{"formula": "RhSb3S8", "sg": "R-3m", "xc": "mBEEF", "remark": "doubtful: it includes the strain energy of another functional's geometry", "E_f [eV atom⁻¹]": -0.22}
{"formula": "SnIn2Pd2RhY3(010)", "sg": "Amm2", "case": "thickness t = 13.2 Å", "xc": "PBEsol", "γ_surf [J m-2]": 1.48}
{"formula": "ordered Ta7W0.5Mo0.5", "sg": "P4/mmm", "case": "neutral Ta vacancy (V_{Ta}) (site 1 of 5), supercell of 32 atoms", "xc": "PBEsol", "density of electronic states g(E) within roughly 0.4 eV on either side of the Fermi level [states/eV per atom]": 1.143}
{"formula": "Nb4C2SiGe", "sg": "P-6m2", "xc": "HSE06", "density of electronic states g(E) within roughly 0.4 eV on either side of the Fermi level [states/eV per atom]": 0.301}
{"formula": "GaIrV(10-10)", "sg": "P-62m", "case": "thickness t = 12.4 Å", "xc": "r2SCAN", "remark": "doubtful: the cells may be in different spin or electronic states, so their differences needn't come from the stated change", "γ_surf [J m-2]": 2.51}
{"formula": "D023 Ag3Mg(100)", "sg": "I4/mmm", "case": "thickness t = 10.2 Å", "xc": "PBEsol", "vacuum work function [eV]": 4.14}
{"formula": "ZnNi2Y3(101)", "sg": "P4/mmm", "case": "thickness t = 12.9 Å", "xc": "rVV10", "remark": "doubtful: it includes the strain energy of another functional's geometry", "γ_surf [J m-2]": 1.55}
{"formula": "YHOSe(010)", "sg": "P21/m", "case": "thickness t = 9.9 Å", "xc": "r2SCAN+D3(BJ)", "CBM depth below vacuum [eV]": 2.17}